Simulation summary

Sc3Zr3In2 in R-3m, (01-15) surface
functional: DFT (r2SCAN)
surface energy: 1.6 J/m2

ThCu4Au (2 1 1) surface in No. 216
functional: DFT (r2SCAN)
surface energy: 1.6 J/m2

SrLaSiO3N (0 1 0) surface in No. 62
functional: DFT (r2SCAN)
surface energy: 1.2 J/m2

CdGa4O7 (1 1 0) surface in No. 15
functional: DFT (r2SCAN)
surface energy: 1.2 J/m2

MgZnAlO2(BO3) in No. 55, (2 0 1) facet
functional: DFT (PBEsol)
remark: may be polar
surface energy: 1.2 J/m2

Zr8N5 in P-4m2, (101) surface
functional: DFT (r2SCAN)
surface energy: 2.2 J/m2

Mg2HgSe3 (0 1 0) surface in No. 9
functional: r2SCAN+rVV10
surface energy: 0.5 J/m2

BaSiS3 (0 1 1) surface in No. 62
functional: DFT (r2SCAN)
surface energy: 0.3 J/m2